| Formula | Symmetry | System | Method | Remark | Result |
|---|---|---|---|---|---|
| SrRhZnIn | R3m | point defect Au_Rh, 1 in 8 | r2SCAN+SOC | doubtful: it includes the strain energy of another functional's geometry | substitution energy E_sub -0.31 eV |
| NaCu3ZrTeSeS2 | Cm | - | HSE | - | B_0 35 GPa |
| MnHfAs2O8 | I-4m2 | - | HSE | not the ground state | computed largest energy gap near the Fermi level 3.797 eV; computed gap between the highest occupied and lowest unoccupied levels 3.797 eV; largest single-site spin moment (m_max) 4.498 Bohr magnetons |
| Ba2SrO3 | Fddd | point defect N_O (site 1 of 2), 1 in 12 | vdW-DF-cx | - | M_tot per cell 1 Bohr magnetons |